Calculated properties

(1 0 0) InAg2BS4 surface [I-4], t_film = 11.1 Å by PBEsol → surface energy 0.7 J/m2
SnHfS2Se2 [C2], As substituting for S (As_S) (3-fold site), sublattice concentration 1/8 by PBEsol → substitution energy 1.6 eV
BaPd2Bi3 [R-3m], neutral Bi interstitial, 24-atom cell by HSE06 → density of states within about 0.4 eV of the Fermi level 0.265 states/eV per atom
Pd2Ti [I4/mmm], Cu substituting for Ti (Cu_Ti), sublattice concentration 1/9 by HSE06 → substitution energy 1.9 eV
Al2Fe3Ti [P4/mmm] by PBEsol → lowest optical phonon at the zone centre (negative if imaginary) 153.7 cm⁻¹
Mo5V3N8 [P-3m1] by vdW-DF-cx → density of states within about 0.4 eV of the Fermi level 0.491 states/eV per atom
(11-20) ordered In0.5Al0.5P0.25As0.75 surface [P3m1], t_film = 8.2 Å by PBEsol → ionization potential 5.3 eV
MoHfO4 [I4_1/amd] by PBEsol → magnetic moment 0.3 μB/atom
Ag2In2SSe3 [C2], O substituting for S, 1 in 4 by PBEsol → computed gap between filled and empty levels 0.000 eV
(0 1 0) CuSr2 surface [Pnma], t_film = 8.6 Å by HISS → density of states within about 0.2 eV of the Fermi level 0.744 states/eV per atom
NiFe3 [P2/m] by BEEF-vdW → density of states within about 0.4 eV of the Fermi level 0.904 states/eV per atom, spin polarisation near the Fermi level -52.09 %, largest spin moment on one atom 2.592 μB
(0 0 1) ZnAu surface [P2_13], t_film = 5.0 Å by r2SCAN → mean distance to the nearest neighbour 2.505 Å, distance between the film's outermost nuclei 2.922 Å, shortest distance between two atoms 2.505 Å
(1 1 0) Ir4RuY5 surface [P4/mmm], t_film = 7.2 Å by PBEsol → surface energy 1.6 J/m2
Co2PtAl3, (110) film, about 8 Å thick (on the ordered crystal's own axes), with Ru for the outermost Al by HSE06 (remark: doubtful) → work function 4.9 eV
PtNi3Cu2Al4 [P3m1], Ga substituting for Al (next to 3 Al, 2 Ni and 3 Pt), 1 in 16 by HSEsol → density of states within about 0.4 eV of the Fermi level 0.357 states/eV per atom
V7Ge [Pm-3], Si substituting for Ge (Si_Ge), sublattice concentration 1/4 by r2SCAN → lattice constant a 4.733 Å, mean distance from the doped site to its 12 nearest neighbours 2.634 Å, change in volume per atom -0.443 %
Ga2Al5Sb7 [R3m] by PBEsol → elastic constant C13 28.05 GPa, elastic constant C33 103.7 GPa, elastic constant C44 26.27 GPa, Poisson's ratio (Hill average) 0.265, Vickers hardness (empirical estimate) 4.479 GPa
ordered Cd0.25Zn0.75S0.625Se0.375 [P3m1], neutral Zn self-interstitial (Zn_i), pure-element reservoirs, 48-atom supercell by BEEF-vdW (remark: doubtful: it includes the strain energy of another functional's geometry) → formation energy 2.4 eV
H3OBr, neutral vacancy on the O sublattice (V_O) in a sheet, 35-atom simulation cell by LDA (remark: doubtful) → ionization potential 7.6 eV
GaCuSiO4 [I2_12_12_1], neutral vacancy on the O sublattice (V_O) (next to 1 Ga and 1 Si), 28-atom simulation cell by MS-PBEl → computed widest gap near the Fermi level 0.907 eV, computed gap between filled and empty levels 0.907 eV
NiIrBaAs2 [I-4m2], neutral vacancy on the Ni sublattice (V_Ni), pure-element reservoirs, 25-atom supercell by r2SCAN+rVV10 → formation energy 0.5 eV
Ca5Zn2Al [Fmmm] by HISS → density of states within about 0.4 eV of the Fermi level 0.557 states/eV per atom
Ge2Sb4STe7 [Cm], neutral Sb vacancy (site 2 of 4), 42-atom cell, from the pure elements by rVV10 → formation energy 1.2 eV
(0 1 0) Ga2IrLa5 surface [Pbam], t_film = 6.0 Å by PBEsol → work function 2.7 eV